Computed values

## rutile-structured TiO2 with Ti-site Te substitution (1 in 16 f.u.), stress-free, space group Fmm2
r2SCAN+rVV10 results
remark: not checked against measurements; its symmetry isn't settled
effective coordination number of Te: 5.7
largest displacement of Te from its ideal site: 0.04 Å
largest displacement of O from its ideal site: 0.29 Å